With r2SCAN+rVV10 with HSE06 band edges, we obtain for the point defect F(S) in RhSF (P3m1) (growth conditions most conducive to defect formation) a formation energy with Fermi level in mid gap of 1.59 eV.
With r2SCAN+rVV10 with HSE06 band edges, we obtain for the point defect Ba(K) in potassium hexaiodotellurate(IV) (P2_1/c) (host decomposition products as atomic reservoirs) (remark: further charges may be stable) a formation energy with Fermi level in mid gap of 0.31 eV.
With HSE06, we obtain for the (101) surface of Cs2PSe5 (P-1) (ending in Cs over 3 Se, from the bulk band edges) an electron affinity of 2.33 eV.
With HSE06, we obtain for B on Be's site next to a vacancy of O in wurtzite BeO (P63mc) (remark: B_Be–v_O(-3) can rearrange into a lower defect; B_Be–v_O can rearrange into a lower defect) a metastable transition level above valence band (-2/-3) of 7.63 eV and a metastable transition level below conduction band (-2/-3) of 1.95 eV.
With r2SCAN, we obtain for a (11-20)-oriented CaY2ZrO6 surface (R3) (O-terminated, with O and O beneath, from the bulk band edges) an ionization energy of 6.59 eV.
Calculations on the (101) surface of MnPd4 (I4/m) (ending in Pd over Pd, Pd and Pd) with r2SCAN yield a work function of 4.78 eV.
Calculations on a (010)-oriented surface of rubidium ruthenate(VI) (Pnma) (O-terminated, with Rb2RuO2 beneath) with r2SCAN yield an outer atoms move out from slab middle (O) of -0.16 Å.
With r2SCAN with HSE06 band edges, we obtain for As on P's site in LaSiP3 (P21/c) (site 4e at 0.32 0.71 0.74, in the growth that favours it most) a formation energy with Fermi level at valence band top (charge 0) of 0.00 eV.
With r2SCAN with HSE06 band edges, we obtain for the point defect N(P) in cadmium diphosphide (I4_122) (growth conditions most conducive to defect formation) a formation energy with Fermi level at valence band top (charge +2) of 2.57 eV, a formation energy with Fermi level at valence band top (charge +1) of 2.10 eV, a formation energy with Fermi level at valence band top (charge 0) of 1.85 eV, a formation energy with Fermi level at valence band top (charge -1) of 3.86 eV and a formation energy with Fermi level at valence band top (charge -2) of 5.57 eV.
With HSE06, we obtain for CdSn2Cl6 (C2/m) a calculated layer band gap of 4.00 eV.
With HSE06, we obtain for C interstitial migration in SiGe (F-43m) (ordered zinc-blende, neutral charge state) a migration barrier (in all three dimensions) of 0.89 eV.
With r2SCAN with HSE06 band edges, we obtain for the point defect Al(Ge) in Zn2Ge2AsP3 (C2) a transition level above valence band (0/-1) of 0.02 eV and a transition level below conduction band (0/-1) of 1.77 eV.
With r2SCAN+rVV10 with HSE06 band edges, we obtain for the point defect Si(Al) in Cu2Al2Te3Se (C2) an emission width at 300 K (hole capture at charge 0) of 0.30 eV.
With r2SCAN, we obtain for the (100) surface of PrHo3S6 (P21/m) (ending in S over Ho and S, from the bulk band edges) (remark: 4f levels left out) an ionization energy of 5.46 eV.
Calculations on a (001)-oriented TiV7O12 surface (P1) (terminated by 2 O, with 2 V beneath) with r2SCAN yield a work function of 3.57 eV.
Calculations on O on N's site in beta-Si3N4 (P63/m) (site 2c at 1/3 2/3 0.25) with DD-RSH-CAM yield a transition level above valence band (+1/-1) of 4.68 eV and a transition level below conduction band (+1/-1) of 2.23 eV.